Simulation summary

We ran HSE12s on gray As [R3̄m] (at 1 gigapascals) and found that its calculated Eg is 0.00 eV. In experiments on As (grey amorphous) at ambient pressure, the band gap is 1.2 eV (300 K).
When Ta2W3Mo2 [R-3m] (+1% biaxial strain in the (0001) plane) is calculated with r²SCAN, the calculated Eg is 0.00 eV.
When CsRb3Na2Li2Te4 [Fmm2] is calculated with HSE, the calculated Eg is 2.90 eV.
We ran MVS on SrGe₅Te₆ [C2/m] (in the SrSn₅Te₆ lattice) and found that its calculated Eg is 1.24 eV.
We ran DFT-LDA on C₁₉H₁₄F₆N₂ [P1̄] (at 1 gigapascals) and found that its calculated Eg is 1.49 eV.
When CrPtF6 [P-1] (spins alternating (010) planes) is calculated with HSE, the calculated Eg is 2.98 eV.
When AuF2 [Cmce] is calculated with r2SCAN+D3(BJ)+SOC (remark: doubtful: a missing or small moment may come from starting with too little spin, or none), the calculated Eg is 0.00 eV.
We ran N12 on PtN2 [Pa-3] (-0.5% biaxial strain in the (111) plane) and found that its calculated Eg is 1.52 eV.